hexagonal cuprous ferrite
functional: r²SCAN+U
shear modulus μ: 50 GPa
Young's modulus E: 136 GPa

rhombohedral Ge<sub>4</sub>O<sub>3</sub>F<sub>9</sub> (R3)
functional: r²SCAN+rVV10
E<sub>f</sub>: -2.21 eV atom⁻¹